Computed values

Y-Hf-Zr compound YHf2Zr (#25), under uniaxial strain of +3.6% in the [001] direction
functional: GGA-PBEsol
remark: without LO-TO splitting
highest zone-center phonon: 164 cm⁻¹

Ni5Si3 (nickel silicide) (#65)
functional: MACE-MPA-0 (machine-learned potential)
remark: without LO-TO splitting
highest zone-center phonon: 420 cm⁻¹